First-principles data

DD-PBE0 on HSE06 geometries predicts that Au_Si in 4H-silicon carbide (4H polytype, charge -2, spin 1/2, on the hexagonal site of Si, about Cs symmetry, nucleus: C with 3 Si at 1.81 to 1.84 Å and 1 Au at 2.14 Å, 2.14 Å from the atom with the most spin, mean of 2 alike) has an isotropic ¹³C hyperfine coupling a of 24.9 MHz, an axial ¹³C hyperfine coupling b (A∥ = a + 2b) of 22.0 MHz and a net spin on the atom (in its Voronoi cell) of 0.224 electrons.